Simulation summary

HSE06 run on RbLiZnF6 in P312, +1.5% uniaxial strain along [0001] finished: D(E) averaged from about 0.2 eV below to about 0.2 eV above EF = 0.850 states/eV per atom
LDA run on Hf₃Si₂ in #127, (001)-plane biaxial strain: +1%, cell clamped out of plane finished: D(E) averaged from about 0.2 eV below to about 0.2 eV above EF = 0.743 states/eV per atom
r2SCAN+rVV10 run on Sr₂MnO₃ in #71 finished: D(E) averaged from about 0.2 eV below to about 0.2 eV above EF = 0.106 states/eV per atom, spin polarisation near the Fermi level = 4.49 %, maximum local spin moment = 3.216 μB
PBEsol run on RuSn₂ in #140, under biaxial strain of +0.8% in the (100) plane finished: D(E) averaged from about 0.2 eV below to about 0.2 eV above EF = 0.646 states/eV per atom, E(ε) − E(0) = 1.851 meV atom⁻¹, mean in-plane stress (negative in compression) = 1.913 GPa
HSE06 run on NbRh2Al3 in P4/mmm, +2% biaxial strain in the (001) plane finished: D(E) averaged from about 0.2 eV below to about 0.2 eV above EF = 0.339 states/eV per atom, E(ε) − E(0) = 11.23 meV atom⁻¹, mean in-plane stress (negative in compression) = 6.110 GPa
r2SCAN run on Ta₂NbWRu₂ in #65, uniaxially strained by +3% along [001], zero transverse strain finished: D(E) averaged from about 0.2 eV below to about 0.2 eV above EF = 0.640 states/eV per atom, E(ε) − E(0) = 16.36 meV atom⁻¹, applied uniaxial stress (σ > 0 for tension) = 10.46 GPa
r2SCAN+rVV10 run on Ta2NbSi in Ama2, -0.5% biaxial strain in the (010) plane finished: D(E) averaged from about 0.2 eV below to about 0.2 eV above EF = 1.042 states/eV per atom, E(ε) − E(0) = 0.876 meV atom⁻¹, mean in-plane stress (negative in compression) = -1.600 GPa
PBEsol+SOC run on RhPdZnGa in #216 finished: D(E) averaged from about 0.2 eV below to about 0.2 eV above EF = 0.468 states/eV per atom, mean Fermi velocity ⟨vF⟩ = 5.040 10⁵ m/s
r2SCAN+SOC run on Ru4GeSi in P4/mmm finished: D(E) averaged from about 0.2 eV below to about 0.2 eV above EF = 1.195 states/eV per atom
GAM run on In2Al2PSb3 in R3m finished: D(E) averaged from about 0.2 eV below to about 0.2 eV above EF = 0.056 states/eV per atom
r2SCAN+D3(BJ)-ATM run on Ta2NbTi3C3 in P3m1 finished: D(E) averaged from about 0.2 eV below to about 0.2 eV above EF = 0.947 states/eV per atom
PBEsol+SOC run on CoPtMn in #44 (remark: doubtful) finished: D(E) averaged from about 0.2 eV below to about 0.2 eV above EF = 1.265 states/eV per atom, maximum local spin moment = 2.227 μB, max. abs. orbital moment on a single atom = 0.048 μB
AM05 run on BaCoIn₃ in #221, in the unit cell of BaRuIn₃ finished: D(E) averaged from about 0.2 eV below to about 0.2 eV above EF = 0.665 states/eV per atom, maximum local spin moment = 0.000 μB
AM05 run on SrLa2Ga3 in P4/mmm finished: D(E) averaged from about 0.2 eV below to about 0.2 eV above EF = 0.694 states/eV per atom
OFR2 run on cobalt arsenide sulfide (CoAsS) in #31 finished: D(E) averaged from about 0.2 eV below to about 0.2 eV above EF = 0.055 states/eV per atom
HSE03 run on Ag₅Mg in #155 finished: D(E) averaged from about 0.2 eV below to about 0.2 eV above EF = 0.248 states/eV per atom